DFT results

At the rVV10 level, monoclinic GaInTe₃ [#11] shows a mean distance from the Te site to its 3 nearest neighbours of 2.870 Å.